crystal  space group  theory  remark  top zone-centre optical mode [cm^-1]
K2CuAs  Cmcm  r2SCAN  without LO-TO splitting  278